DFT results

Formula & System & Functional & Distance from the Br atom to its nearest neighbour, B (charge +2) [Å] & Displacement of the Br atom from the lattice site (charge +2) [Å] & Distance from the Br atom to its nearest neighbour, B (charge +1) [Å] & Displacement of the Br atom from the lattice site (charge +1) [Å] & Distance from the Br atom to its nearest neighbour, B (charge 0) [Å] & Displacement of the Br atom from the lattice site (charge 0) [Å] \\
\hline
hexagonal boron nitride & bromine on the nitrogen site (Br(N)) & DD-RSH-CAM & 1.98 & 0.93 & 1.98 & 1.10 & 2.01 & 1.35 \\